Calculated properties

When C7H5As (space group Pc) is calculated with DD-PBE0, the calculated minimum direct energy gap is 4.940 eV.
We ran PBE0 on In3AlSbP2As (space group #46) and found that its calculated minimum direct energy gap is 1.402 eV.
When Li2AgAsSeS3 (space group #8) is calculated with TASK, the calculated minimum direct energy gap is 2.393 eV.
When InAl3N4 (space group #6) (+2% biaxial strain in the (001) plane) is calculated with HSE06@PBE, the calculated minimum direct energy gap is 3.222 eV.